Computed values

free-standing (011) slab of monoclinic (P21/c) HfO₂ with 12 cation layers, without adsorbed species / r²SCAN+rVV10 (remark: not checked against measurements) / mean cation–anion bond length in cation layer 1 (numbered from the surface, average of the two faces): 2.062 angstrom / mean cation–anion bond length in cation layer 2 (numbered from the surface, average of the two faces): 2.119 angstrom / mean cation–anion bond length in cation layer 3 (numbered from the surface, average of the two faces): 2.123 angstrom / mean cation–anion bond length in cation layer 4 (numbered from the surface, average of the two faces): 2.127 angstrom / mean cation–anion bond length in cation layer 5 (numbered from the surface, average of the two faces): 2.125 angstrom / mean cation–anion bond length in cation layer 6 (numbered from the surface, average of the two faces): 2.125 angstrom
free-standing (100) slab of monoclinic (P21/c) ZrO₂ with 6 cation layers, without adsorbed species / r²SCAN+rVV10 (remark: not checked against measurements) / mean cation–anion bond length in cation layer 1 (numbered from the surface, average of the two faces): 2.086 angstrom / mean cation–anion bond length in cation layer 2 (numbered from the surface, average of the two faces): 2.139 angstrom / mean cation–anion bond length in cation layer 3 (numbered from the surface, average of the two faces): 2.144 angstrom
a free-standing (100) film of 8 cation layers cut from anatase (I41/amd) TiO2, 2×1 cell, with 4 × (O replaced by 2 F) on each face per 72 Å² cell / r²SCAN+rVV10 (remark: not checked against measurements) / mean cation–anion bond length in cation layer 1 (numbered from the surface, average of the two faces): 1.904 angstrom / mean cation–anion bond length in cation layer 2 (numbered from the surface, average of the two faces): 1.935 angstrom / mean cation–anion bond length in cation layer 3 (numbered from the surface, average of the two faces): 1.945 angstrom / mean cation–anion bond length in cation layer 4 (numbered from the surface, average of the two faces): 1.944 angstrom
free-standing (110) slab of polar orthorhombic (Pca21) Hf₀.₅Zr₀.₅O₂ with 7 cation layers, polar axis along c, alternating Hf and Zr planes, clean surfaces / r²SCAN+rVV10 (remark: not checked against measurements) / average bond length in cation layer 1 from the surface with the higher vacuum level: 2.039 angstrom / average bond length in cation layer 2 from the surface with the higher vacuum level: 2.140 angstrom / average bond length in cation layer 3 from the surface with the higher vacuum level: 2.138 angstrom / average bond length in cation layer 4 from the surface with the higher vacuum level: 2.140 angstrom / average bond length in cation layer 5 from the surface with the higher vacuum level: 2.136 angstrom / average bond length in cation layer 6 from the surface with the higher vacuum level: 2.132 angstrom
substrate-free film of 4 cation layers cut parallel to (0001) from a wurtzite-type ZnO crystal (P63mc), bare, faces named by its polarization as cut / r²SCAN+rVV10 (remark: not checked against measurements; the film left that phase as it relaxed, and what it became depends on the search) / mean metal–ligand bond distance ⟨d⟩ in metal layer 1 numbered from the positive polar face: 1.873 angstrom / mean metal–ligand bond distance ⟨d⟩ in metal layer 2 numbered from the positive polar face: 1.875 angstrom / mean metal–ligand bond distance ⟨d⟩ in metal layer 3 numbered from the positive polar face: 1.875 angstrom / mean metal–ligand bond distance ⟨d⟩ in metal layer 4 numbered from the positive polar face: 1.873 angstrom